DFT results

Calculations on rock-salt lutetium monosulfide with GGA-PBEsol yield a D(E) averaged from about 0.2 eV below to about 0.2 eV above E_F of 0.400 states/eV per atom, an average Fermi velocity of 9.822 10⁵ m/s, a Voigt–Reuss–Hill shear modulus of 50.04 GPa, a Hill-averaged Young's modulus of 130.9 GPa, an elastic stiffness c11 of 291.4 GPa and an elastic stiffness c12 of 24.81 GPa.
Calculations on AlIn2PSb2 (space group #8) (+0.8% (001) biaxial strain) with optB88-vdW yield an E_strained − E_unstrained of 0.945 meV atom⁻¹ and a mean in-plane normal stress in the tension-positive convention of 0.610 GPa.
With PET-OMAD-S (machine-learned potential), we obtain for N7Nb4Ta3 (space group #12) a B_0 of 299 GPa.
With GGA-PBEsol, we obtain for Cs2TlNiF6 (space group Fm-3m) a magnetization M of 0.10 μB per atom.
With GGA-PBEsol, we obtain for CoNi2Pd (space group #12) a magnetization M of 0.85 μB per atom.
Calculations on C4LuRu6Y (space group #191) with SevenNet-l3i5 (machine-learned potential) yield a cell volume per atom of 12.5 Å3/atom.
With r²SCAN, we obtain for HfZrO4 (space group R-3m) (at 3 GPa) an average electron effective mass of 0.94 m₀.
With WC, we obtain for cubic PbTiO3 (space group Pm-3m) (started as Pmmm) a calculated band gap of 1.42 eV.
Calculations on Li2TaAsO6 (space group R3) with GGA-PBE yield a cell volume per atom of 10.8 Å3/atom.
Calculations on GaIn2PSb2 (space group #156) with GGA-PBE yield a ΔH_f of -0.15 eV/atom.
With PBE+D3(BJ), we obtain for AgF2H2Lu (space group #160) a ΔH_f of -1.58 eV/atom.
With r²SCAN, we obtain for lutetium pyrosilicate (space group #227) (uniaxial strain ε = +1% along [110]) an E_strained − E_unstrained of 0.976 meV atom⁻¹ and a longitudinal stress in uniaxial tension (+) or compression (−) of 3.880 GPa.
With GGA-PBEsol, we obtain for antipolar orthorhombic hafnium oxide (+1.6% biaxial strain parallel to (100), zero out-of-plane strain) a mean nearest-neighbour (NN) spacing of 2.107 angstrom, a minimum first-shell coordination distance d_min of O of 2.065 angstrom and a longest O bond length in the first coordination shell of 2.225 angstrom.
With rev-vdW-DF2, we obtain for HfPtSSe3 (space group Pm) a calculated band gap of 0.20 eV.
With GGA-PBE, we obtain for AgAl3Li2O6 (space group #12) (-2.4% (001) biaxial strain) an E_strained − E_unstrained of 8.611 meV atom⁻¹ and a mean in-plane normal stress in the tension-positive convention of -6.143 GPa.
Calculations on ordered Cd0.5Zn0.5As2 (space group #22) with vdW-DF-cx yield an average electron effective mass of 0.07 m₀.